When Zr substituting for Cr in AlB2-type CrB2 (P6/mmm) (1 in 8) is calculated with r²SCAN, the average DOS within approximately ±0.4 eV of the Fermi level is 0.327 states/eV per atom, the spin polarisation of the electronic states near the Fermi level is 57.49 %, the net spin magnetic moment per cell is 14.22 Bohr magnetons and the maximum site-projected spin moment is 2.172 Bohr magnetons.
We ran HSE on Ni₃InSnSe₂ (#166) and found that its average DOS within approximately ±0.4 eV of the Fermi level is 0.301 states/eV per atom.
When Ba3MnSb2O6 (P-3m1) is calculated with LDA, the average DOS within approximately ±0.4 eV of the Fermi level is 0.203 states/eV per atom, the spin polarisation of the electronic states near the Fermi level is 17.04 % and the maximum site-projected spin moment is 3.983 Bohr magnetons.
We ran HISS on the neutral V_Zr defect (site 2 of 3) in Zr₅C₃N₂ (#166) (40-atom cell) and found that its average DOS within approximately ±0.4 eV of the Fermi level is 0.120 states/eV per atom.
When Sc4AsP2Se (P4/mmm) is calculated with GGA-PBEsol, the average DOS within approximately ±0.4 eV of the Fermi level is 0.240 states/eV per atom, the Voigt–Reuss–Hill shear modulus is 65.22 GPa, the modulus of elasticity (Hill average) is 160.7 GPa, the maximum zone-centre vibrational frequency of the computational cell is 306.2 cm-1, the Sc₄As₃Se–Sc₄P₃Se mixing energy (Pm3̄m endmembers as reference) is 5.990 meV/atom and the Poisson's ratio from the Hill-averaged bulk and shear moduli is 0.232.
When the neutral V_Si defect (site 1 of 3) in Nb₂WSi₃C₆ (#156) (48-atom cell) is calculated with r²SCAN, the average DOS within approximately ±0.4 eV of the Fermi level is 0.297 states/eV per atom.
When TaWC (#164) is calculated with HSE, the average DOS within approximately ±0.4 eV of the Fermi level is 0.278 states/eV per atom, the Voigt–Reuss–Hill shear modulus is 179.8 GPa, the modulus of elasticity (Hill average) is 451.7 GPa, the single-crystal elastic constant C11 is 558.4 GPa, the single-crystal elastic constant C12 is 168.2 GPa and the single-crystal elastic constant C13 is 186.9 GPa.
We ran r²SCAN on the neutral V_Ni defect (next to 4 Co, 2 Cu and 6 Ni) in Co₅Ni₃Cu₂ (#6) (40-atom cell) and found that its average DOS within approximately ±0.4 eV of the Fermi level is 0.893 states/eV per atom, its spin polarisation of the electronic states near the Fermi level is -69.90 % and its maximum site-projected spin moment is 2.020 Bohr magnetons.
We ran MS0 on Ni substituting for Ta in TaB2 (P-3m1) (1 in 18) and found that its average DOS within approximately ±0.4 eV of the Fermi level is 0.267 states/eV per atom.
When the Mo_W defect in TiTa₆W (#200) (1 in 4) is calculated with N12, the average DOS within approximately ±0.4 eV of the Fermi level is 1.049 states/eV per atom.
We ran GGA-PBEsol on the As_Nb defect in cubic perovskite BaNbO₃ (1 in 7) and found that its average DOS within approximately ±0.4 eV of the Fermi level is 0.209 states/eV per atom.
When Pd₂Pt₆Si (#71) is calculated with r²SCAN, the average DOS within approximately ±0.4 eV of the Fermi level is 0.915 states/eV per atom.
We ran r²SCAN on the Ge_In defect in La₂Sc₂In₂O (#139) (1 in 10) and found that its average DOS within approximately ±0.4 eV of the Fermi level is 0.653 states/eV per atom.
When the Cu_Si defect in 1T-silicon ditelluride (1 in 9) is calculated with r²SCAN, the average DOS within approximately ±0.4 eV of the Fermi level is 0.385 states/eV per atom.
When the Co_Mn defect in La₂MnAuN (#123) (16.7% Co) is calculated with r²SCAN (remark: doubtful), the average DOS within approximately ±0.4 eV of the Fermi level is 0.663 states/eV per atom, the spin polarisation of the electronic states near the Fermi level is -2.85 %, the net spin magnetic moment per cell is 15.58 Bohr magnetons and the maximum site-projected spin moment is 3.364 Bohr magnetons.
We ran HSE on ThPt₂Si₂ (#69) and found that its average DOS within approximately ±0.4 eV of the Fermi level is 0.369 states/eV per atom.
When VMo₃B₄ (#6) is calculated with HISS, the average DOS within approximately ±0.4 eV of the Fermi level is 0.356 states/eV per atom.
We ran GGA-PBEsol on the neutral In_Mg defect in Mg₃Rh₂NiIn₃ (#189) (27-atom cell) and found that its average DOS within approximately ±0.4 eV of the Fermi level is 0.459 states/eV per atom.
When Mg₄YAg (#51) is calculated with GGA-PBEsol, the average DOS within approximately ±0.4 eV of the Fermi level is 0.508 states/eV per atom.
We ran N12 on In₃Te₄ (#166) and found that its average DOS within approximately ±0.4 eV of the Fermi level is 0.240 states/eV per atom.
When Ir₂W₂PO₉ (#6) (middle pair) is calculated with optB88-vdW, the average DOS within approximately ±0.4 eV of the Fermi level is 0.294 states/eV per atom.
We ran r²SCAN on ZrTi₂Ni₄Ge₄ (#44) and found that its average DOS within approximately ±0.4 eV of the Fermi level is 0.494 states/eV per atom and its Zr₃Ni₄Ge₄–Ti₃Ni₄Ge₄ mixing energy (Immm endmembers as reference) is 13.92 meV/atom.
When SnPtS₂Te₂ (#6) is calculated with rVV10, the average DOS within approximately ±0.4 eV of the Fermi level is 0.285 states/eV per atom.
When the P_N defect in Li₂UN₂ (#164) (1 in 18) is calculated with HSE, the average DOS within approximately ±0.4 eV of the Fermi level is 0.013 states/eV per atom, the net spin magnetic moment per cell is 18 Bohr magnetons and the maximum site-projected spin moment is 1.606 Bohr magnetons.